Computed values

HISS run on substitutional W on the In site near the amorphous Al2O3/bixbyite In2O3(001) interface, depth into In2O3 (bixbyite) from interface 1: 3.7 Å (remark: one site in one model; the same calculation in HSE06 missed its lab check) finished: ε(+3/+2) above E_V of bixbyite In2O3 = 2.73 eV